Calculated properties

Formula	Case	Theory	Remark	Optical effective mass (undoped host with as many holes in rigid bands) [m_e]	Unscreened plasma energy (undoped host with as many holes in rigid bands) [eV]
SiGe (F-43m) with Ga on 6.25% of the Si sites (1.5×10²¹ cm⁻³)	ordered alloy, periodic array of neutral dopants, at the undoped r2SCAN lattice, no spin-orbit coupling	LAK on r2SCAN geometries	the same calculation in HSE06 missed its lab check	0.363	2.36